Calculated properties

Formula; Space group; Theory; Volume [Å³ per atom]
Ta2Ag; P-1, triclinic; PET-OMat-S (machine-learned potential); 18.2